Simulation summary

crystal  space group  case  theory  remark  average DOS within approximately ±0.2 eV of the Fermi level [states/eV per atom]
MoRuCo  P63/mmc  on the lattice of TaRuCo  LDA  doubtful: the average over energy may be far from the value at the Fermi level itself, and can even change the other way  0.696
WIr2  C2/m  -  vdW-DF-C09  -  0.788